LAK on r²SCAN geometries predicts that a Ga atom (neighbours O at 1.86, 1.88, 1.89 and 1.89 Å; H at 2.06 Å; nearest metal Ga at 3.13 Å; 2.06 Å from the defect) at an O vacancy with one H 3.7 Å away (charge 0; as H on metal; the missing O was bonded to 3 Ga; the metals nearest to the vacant site are Ga at 1.8 Å, Ga at 1.9 Å, In at 2.7 Å, Ga at 2.9 Å and Ga at 3.8 Å) in amorphous indium gallium oxide with an atomic In:Ga ratio of 1:2 (remark: a learned potential made the glass; this form is never the stable one in HSE06) has a s-projected atomic spin population (PAW sphere) of 0.009 electrons, a p-projected spin density integrated over the atomic PAW sphere of 0.009 electrons and a d component of the site-projected spin magnetisation (PAW sphere) of 0.001 electrons.

HSE06 on r²SCAN geometries gives an H atom (neighbours Zn at 1.64 Å (which has 3 O), In at 2.15 Å (4 O); nearest O at 2.78 and 2.79 Å) at an O vacancy holding one H (charge 0; as H on metal; the missing O was bonded to 2 In and 2 Zn; nearest metals In at 1.9 Å, Zn at 2.2 Å, In at 2.3 Å, Zn at 2.3 Å and In at 3.3 Å) in In-Ga-Zn oxide (amorphous, 4:2:3 metal atomic ratio) (remark: a learned potential made the glass; this form is never the stable one in HSE06) a s-projected atomic spin population (PAW sphere) of 0.025 electrons.

r2SCAN meta-GGA gives an H atom (neighbours Zn at 1.62 Å (which has 2 O), Zn at 1.69 Å (3 O); nearest O at 2.67 and 2.75 Å) at an O vacancy holding one H (charge 0; as H on metal; the missing O was bonded to 1 Ga and 2 Zn; nearest metals Zn at 1.2 Å, Ga at 1.7 Å, Zn at 2.5 Å, Zn at 3.3 Å and Ga at 3.4 Å) in amorphous gallium zinc oxide with an atomic Ga:Zn ratio of 1:2 (remark: a learned potential made the glass; it may ionize in a larger cell; this form is never the stable one in HSE06) a s-projected atomic spin population (PAW sphere) of 0.054 electrons.

LAK on r²SCAN geometries gives a Ga atom (neighbours O at 1.82, 1.83, 1.83 and 1.98 Å; nearest metal Ga at 3.00 Å; 4.38 Å from the defect) at an O vacancy with one H 3.2 Å away (charge 0; as H on metal; the missing O was bonded to 2 Ga and 1 Zn; the metals nearest to the vacant site are Ga at 1.6 Å, Zn at 1.7 Å, Zn at 2.6 Å, Ga at 3.1 Å and Ga at 3.2 Å) in amorphous gallium zinc oxide with an atomic Ga:Zn ratio of 1:1 (remark: a learned potential made the glass; this form is never the stable one in HSE06) a s-projected atomic spin population (PAW sphere) of 0.001 electrons, a p-projected spin density integrated over the atomic PAW sphere of 0.002 electrons and a d component of the site-projected spin magnetisation (PAW sphere) of 0.001 electrons.

HSE06 on r²SCAN geometries predicts that an In atom (neighbours O at 2.12, 2.12, 2.13, 2.14 and 2.22 Å; nearest metal Zn at 3.12 Å; 5.06 Å from the defect) at an O vacancy with one H 4.1 Å away (charge 0; as H on metal; the missing O was bonded to 2 In, 1 Ga and 1 Zn; the metals nearest to the vacant site are In at 1.9 Å, In at 2.1 Å, Zn at 2.2 Å, Ga at 3.3 Å and Ga at 3.4 Å) in amorphous InGaZnO4 (remark: a learned potential made the glass; it may ionize in a larger cell; this form is never the stable one in HSE06) has a s-projected atomic spin population (PAW sphere) of 0.003 electrons, a p-projected spin density integrated over the atomic PAW sphere of 0.000 electrons and a d component of the site-projected spin magnetisation (PAW sphere) of 0.000 electrons.

LAK on r²SCAN geometries gives an In atom (neighbours O at 2.09, 2.10, 2.10, 2.14 and 2.17 Å; nearest metal Zn at 3.02 Å; 4.47 Å from the defect) at an O vacancy holding one H (charge 0; as H on metal; the missing O was bonded to 1 In, 1 Ga and 1 Zn; nearest metals Ga at 1.7 Å, Zn at 1.9 Å, In at 2.5 Å, In at 3.7 Å and In at 3.9 Å) in In-Ga-Zn oxide (amorphous, 2:1:1 metal atomic ratio) (remark: a learned potential made the glass; it may ionize in a larger cell; this form is never the stable one in HSE06) a s-projected atomic spin population (PAW sphere) of 0.002 electrons, a p-projected spin density integrated over the atomic PAW sphere of 0.001 electrons and a d component of the site-projected spin magnetisation (PAW sphere) of 0.001 electrons.

LAK on r²SCAN geometries predicts that an H atom (neighbours Ga at 1.63 Å (which has 4 O), Zn at 1.74 Å (3 O); nearest O at 2.62 and 2.67 Å) at an O vacancy holding one H (charge 0; as H on metal; the missing O was bonded to 2 Ga and 1 Zn; nearest metals Ga at 1.6 Å, Zn at 1.8 Å, Ga at 3.0 Å, Zn at 3.3 Å and Ga at 3.4 Å) in amorphous gallium zinc oxide with an atomic Ga:Zn ratio of 2:1 (remark: a learned potential made the glass; this form is never the stable one in HSE06) has a s-projected atomic spin population (PAW sphere) of 0.000 electrons.

HSE06 on r²SCAN geometries predicts that an O atom (neighbours In at 2.14 Å (which has 3 O), In at 2.18 Å (5 O), In at 2.19 Å (6 O), In at 2.39 Å (6 O); 2.81 Å from the defect) at an O vacancy holding one H (charge 0; as H on metal; the missing O was bonded to 2 In and 2 Ga; nearest metals Ga at 1.9 Å, Ga at 2.1 Å, In at 2.2 Å, In at 2.6 Å and Ga at 3.4 Å) in amorphous indium gallium oxide with an atomic In:Ga ratio of 2:1 (remark: a learned potential made the glass; the structure isn't a minimum in HSE06; it may ionize in a larger cell; this form is never the stable one in HSE06) has a s-projected atomic spin population (PAW sphere) of 0.011 electrons and a p-projected spin density integrated over the atomic PAW sphere of 0.078 electrons.

HSE06 on r²SCAN geometries gives a Zn atom (neighbours O at 1.91, 1.94, 1.98 and 2.00 Å; nearest metal Zn at 2.87 Å; 5.08 Å from the defect) at an O vacancy with one H 2.0 Å away (charge 0; as H on metal; the missing O was bonded to 4 Zn; the metals nearest to the vacant site are Zn at 1.9 Å, Zn at 1.9 Å, Zn at 2.3 Å, Zn at 2.4 Å and Zn at 3.4 Å) in amorphous indium zinc oxide with an atomic In:Zn ratio of 1:5 (remark: a learned potential made the glass; it may ionize in a larger cell; this form is never the stable one in HSE06) a s-projected atomic spin population (PAW sphere) of 0.005 electrons, a p-projected spin density integrated over the atomic PAW sphere of 0.005 electrons and a d component of the site-projected spin magnetisation (PAW sphere) of 0.002 electrons.

r2SCAN meta-GGA gives a Zn atom (neighbours O at 1.96, 1.99, 2.04 and 2.07 Å; nearest metal Ga at 2.62 Å; 3.15 Å from the defect) at an O vacancy holding one H (charge 0; as H on metal; the missing O was bonded to 3 In; nearest metals In at 2.0 Å, In at 2.1 Å, Ga at 2.4 Å, In at 2.6 Å and Ga at 3.1 Å) in In-Ga-Zn oxide (amorphous, 2:3:1 metal atomic ratio) (remark: a learned potential made the glass; it may ionize in a larger cell; this form is never the stable one in HSE06) a s-projected atomic spin population (PAW sphere) of 0.012 electrons, a p-projected spin density integrated over the atomic PAW sphere of 0.021 electrons and a d component of the site-projected spin magnetisation (PAW sphere) of 0.031 electrons.

LAK on r²SCAN geometries predicts that an O atom (neighbours Ga at 1.85 Å (which has 3 O), Zn at 2.02 Å (6 O), Zn at 2.17 Å (4 O), In at 2.25 Å (5 O); 2.42 Å from the defect) at an O vacancy with one H 2.8 Å away (charge 0; as H on metal; the missing O was bonded to 2 In, 1 Ga and 1 Zn; the metals nearest to the vacant site are In at 1.2 Å, Zn at 1.9 Å, Ga at 2.5 Å, In at 3.2 Å and Zn at 3.4 Å) in In-Ga-Zn oxide (amorphous, 1:3:6 metal atomic ratio) (remark: a learned potential made the glass; it may ionize in a larger cell; this form is never the stable one in HSE06) has a s-projected atomic spin population (PAW sphere) of 0.005 electrons and a p-projected spin density integrated over the atomic PAW sphere of 0.037 electrons.

LAK on r²SCAN geometries gives a Ga atom (neighbours O at 1.83, 1.85, 1.88 and 1.91 Å; nearest metal Zn at 3.17 Å; 4.55 Å from the defect) at an O vacancy holding one H (charge 0; as H on metal; the missing O was bonded to 2 Ga and 1 Zn; nearest metals Ga at 1.5 Å, Zn at 2.0 Å, In at 3.0 Å, Zn at 3.2 Å and Zn at 3.3 Å) in In-Ga-Zn oxide (amorphous, 1:1:2 metal atomic ratio) (remark: a learned potential made the glass; this form is never the stable one in HSE06) a s-projected atomic spin population (PAW sphere) of 0.006 electrons, a p-projected spin density integrated over the atomic PAW sphere of 0.005 electrons and a d component of the site-projected spin magnetisation (PAW sphere) of 0.001 electrons.

LAK on r²SCAN geometries predicts that an H atom (neighbours Ga at 1.60 Å (which has 3 O), Ga at 2.07 Å (3 O); nearest O at 2.62 and 2.81 Å) at an O vacancy holding one H (charge 0; as H on metal; the missing O was bonded to 2 Ga and 1 Zn; nearest metals Ga at 1.8 Å, Ga at 1.9 Å, Zn at 2.1 Å, Zn at 3.5 Å and In at 3.7 Å) in In-Ga-Zn oxide (amorphous, 1:4:1 metal atomic ratio) (remark: a learned potential made the glass; it may ionize in a larger cell; this form is never the stable one in HSE06) has a s-projected atomic spin population (PAW sphere) of -0.011 electrons.

LAK on r²SCAN geometries gives an In atom (neighbours O at 2.16, 2.16, 2.18, 2.19, 2.27 and 2.42 Å; nearest metal In at 3.22 Å; 6.21 Å from the defect) at an O vacancy holding one H (charge 0; as H on metal; the missing O was bonded to 2 In and 1 Ga; nearest metals Ga at 2.1 Å, In at 2.4 Å, In at 2.8 Å, In at 3.2 Å and In at 3.5 Å) in In-Ga-Zn oxide (amorphous, 10:1:1 metal atomic ratio) (remark: a learned potential made the glass; it may ionize in a larger cell; this form is never the stable one in HSE06) a s-projected atomic spin population (PAW sphere) of 0.003 electrons, a p-projected spin density integrated over the atomic PAW sphere of 0.002 electrons and a d component of the site-projected spin magnetisation (PAW sphere) of 0.001 electrons.

r2SCAN meta-GGA gives an O atom (neighbours In at 2.04 Å (which has 3 O), In at 2.07 Å (6 O), In at 2.17 Å (6 O); 4.67 Å from the defect) at an O vacancy holding one H (charge 0; as H on metal; the missing O was bonded to 4 In; nearest metals In at 1.8 Å, In at 2.4 Å, In at 2.7 Å, In at 2.7 Å and Zn at 3.4 Å) in amorphous indium zinc oxide with an atomic In:Zn ratio of 5:1 (remark: a learned potential made the glass; it may ionize in a larger cell; this form is never the stable one in HSE06) a s-projected atomic spin population (PAW sphere) of 0.004 electrons and a p-projected spin density integrated over the atomic PAW sphere of 0.059 electrons.

LAK on r²SCAN geometries gives an H atom (neighbours Zn at 1.65 Å (which has 3 O), In at 1.88 Å (5 O); nearest O at 2.44 and 2.66 Å) at an O vacancy with one H 2.7 Å away (charge 0; as H on metal; the missing O was bonded to 1 In and 3 Zn; the metals nearest to the vacant site are Zn at 1.9 Å, Zn at 2.0 Å, In at 2.2 Å, Zn at 2.2 Å and Zn at 3.1 Å) in In-Ga-Zn oxide (amorphous, 5:1:6 metal atomic ratio) (remark: a learned potential made the glass; it may ionize in a larger cell; this form is never the stable one in HSE06) a s-projected atomic spin population (PAW sphere) of 0.006 electrons.

HSE06 on r²SCAN geometries gives an H atom (neighbours Ga at 1.68 Å (which has 4 O), Zn at 1.76 Å (4 O); nearest O at 2.43 and 2.51 Å) at an O vacancy with one H 2.3 Å away (charge 0; as H on metal; the missing O was bonded to 3 Ga; the metals nearest to the vacant site are Ga at 1.8 Å, Ga at 2.0 Å, Ga at 2.2 Å, Ga at 3.1 Å and Zn at 3.4 Å) in amorphous gallium zinc oxide with an atomic Ga:Zn ratio of 5:1 (remark: a learned potential made the glass; this form is never the stable one in HSE06) a s-projected atomic spin population (PAW sphere) of 0.011 electrons.

LAK on r²SCAN geometries gives a Ga atom (neighbours O at 1.80, 1.85 and 1.86 Å; nearest metal Zn at 2.81 Å; 1.59 Å from the defect) with the most spin in its sphere at an O vacancy with one H 2.0 Å away (charge 0; as H on metal; the missing O was bonded to 2 Ga and 1 Zn; the metals nearest to the vacant site are Ga at 1.6 Å, Zn at 2.1 Å, Ga at 2.3 Å, Ga at 3.1 Å and Zn at 3.1 Å) in amorphous In-Ga-Zn oxide (In:Ga:Zn = 1:2:1) (remark: a learned potential made the glass; this form is never the stable one in HSE06) a s-projected atomic spin population (PAW sphere) of 0.079 electrons, a p-projected spin density integrated over the atomic PAW sphere of 0.107 electrons and a d component of the site-projected spin magnetisation (PAW sphere) of 0.011 electrons.

HSE06 on r²SCAN geometries gives an In atom (neighbours O at 2.07, 2.08, 2.15 and 2.26 Å; nearest metal Ga at 2.93 Å; 2.93 Å from the defect) at an O vacancy holding one H (charge 0; as H on metal; the missing O was bonded to 4 In; nearest metals In at 2.1 Å, In at 2.1 Å, In at 2.1 Å, In at 2.6 Å and In at 2.9 Å) in In-Ga-Zn oxide (amorphous, 3:2:1 metal atomic ratio) (remark: a learned potential made the glass; it may ionize in a larger cell; this form is never the stable one in HSE06) a s-projected atomic spin population (PAW sphere) of 0.072 electrons, a p-projected spin density integrated over the atomic PAW sphere of 0.070 electrons and a d component of the site-projected spin magnetisation (PAW sphere) of 0.014 electrons.

r2SCAN meta-GGA predicts that an In atom (neighbours O at 2.08, 2.09, 2.15, 2.23, 2.38 and 2.40 Å; nearest metal Ga at 2.96 Å; 6.86 Å from the defect) at an O vacancy holding one H (charge 0; as H on metal; the missing O was bonded to 3 Ga; nearest metals Ga at 2.1 Å, Ga at 2.3 Å, Ga at 2.5 Å, Ga at 3.2 Å and In at 3.4 Å) in amorphous indium gallium oxide with an atomic In:Ga ratio of 1:5 (remark: a learned potential made the glass; this form is never the stable one in HSE06) has a s-projected atomic spin population (PAW sphere) of 0.002 electrons, a p-projected spin density integrated over the atomic PAW sphere of 0.000 electrons and a d component of the site-projected spin magnetisation (PAW sphere) of 0.000 electrons.

HSE06 on r²SCAN geometries predicts that a Ga atom (neighbours O at 1.84, 1.85, 1.86 and 1.91 Å; nearest metal In at 2.92 Å; 3.78 Å from the defect) at an O vacancy holding one H (charge 0; as H on metal; the missing O was bonded to 1 In and 2 Ga; nearest metals Ga at 2.0 Å, Ga at 2.3 Å, In at 2.4 Å, In at 2.7 Å and In at 3.5 Å) in amorphous indium gallium oxide with an atomic In:Ga ratio of 1:1 (remark: a learned potential made the glass; this form is never the stable one in HSE06) has a s-projected atomic spin population (PAW sphere) of 0.004 electrons, a p-projected spin density integrated over the atomic PAW sphere of 0.007 electrons and a d component of the site-projected spin magnetisation (PAW sphere) of 0.001 electrons.

r2SCAN meta-GGA gives an H atom (neighbours Zn at 1.75 Å (which has 3 O), In at 1.85 Å (3 O); nearest O at 2.27 and 2.63 Å) at an O vacancy with one H 2.2 Å away (charge 0; as H on metal; the missing O was bonded to 2 In and 1 Ga; the metals nearest to the vacant site are In at 1.7 Å, Ga at 1.9 Å, In at 2.9 Å, Zn at 3.2 Å and In at 3.4 Å) in In-Ga-Zn oxide (amorphous, 3:1:1 metal atomic ratio) (remark: a learned potential made the glass; it may ionize in a larger cell; this form is never the stable one in HSE06) a s-projected atomic spin population (PAW sphere) of 0.065 electrons.

LAK on r²SCAN geometries gives a Zn atom (neighbours O at 1.96, 1.97 and 2.10 Å; nearest metal In at 2.96 Å; 5.23 Å from the defect) at an O vacancy holding one H (charge 0; as H on metal; the missing O was bonded to 2 In and 2 Zn; nearest metals In at 2.0 Å, Zn at 2.1 Å, Zn at 2.3 Å, In at 2.6 Å and Zn at 2.7 Å) in amorphous indium zinc oxide with an atomic In:Zn ratio of 1:3 (remark: a learned potential made the glass; it may ionize in a larger cell; this form is never the stable one in HSE06) a s-projected atomic spin population (PAW sphere) of 0.050 electrons, a p-projected spin density integrated over the atomic PAW sphere of 0.036 electrons and a d component of the site-projected spin magnetisation (PAW sphere) of 0.009 electrons.

r2SCAN meta-GGA gives an O atom (neighbours In at 2.08 Å (which has 4 O), Ga at 2.10 Å (4 O), Ga at 2.15 Å (5 O), In at 2.24 Å (6 O); 2.33 Å from the defect) at an O vacancy with one H 3.6 Å away (charge 0; as H on metal; the missing O was bonded to 1 In, 1 Ga and 1 Zn; the metals nearest to the vacant site are In at 1.9 Å, In at 2.0 Å, In at 2.1 Å, In at 3.3 Å and In at 3.8 Å) in In-Ga-Zn oxide (amorphous, 2:1:2 metal atomic ratio) (remark: a learned potential made the glass; this form is never the stable one in HSE06) a s-projected atomic spin population (PAW sphere) of 0.003 electrons and a p-projected spin density integrated over the atomic PAW sphere of 0.064 electrons.

HSE06 on r²SCAN geometries gives a Ga atom (neighbours O at 1.82, 1.83, 1.87 and 1.88 Å; nearest metal Ga at 2.99 Å; 4.13 Å from the defect) at an O vacancy with one H 3.0 Å away (charge 0; as H on metal; the missing O was bonded to 3 Ga; the metals nearest to the vacant site are Ga at 1.2 Å, Ga at 1.8 Å, Ga at 2.5 Å, Ga at 3.1 Å and Ga at 3.2 Å) in a-Ga$_2$O$_3$ (remark: a learned potential made the glass; this form is never the stable one in HSE06) a s-projected atomic spin population (PAW sphere) of 0.002 electrons, a p-projected spin density integrated over the atomic PAW sphere of 0.002 electrons and a d component of the site-projected spin magnetisation (PAW sphere) of 0.001 electrons.

LAK on r²SCAN geometries predicts that an H atom (neighbours Zn at 1.63 Å (which has 3 O), Zn at 1.71 Å (3 O); nearest O at 2.49 and 2.79 Å) at an O vacancy holding one H (charge 0; as H on metal; the missing O was bonded to 5 Zn; nearest metals Zn at 2.0 Å, Zn at 2.2 Å, Zn at 2.2 Å, Zn at 2.4 Å and Zn at 2.5 Å) in amorphous gallium zinc oxide with an atomic Ga:Zn ratio of 1:5 (remark: a learned potential made the glass; it may ionize in a larger cell; this form is never the stable one in HSE06) has a s-projected atomic spin population (PAW sphere) of 0.012 electrons.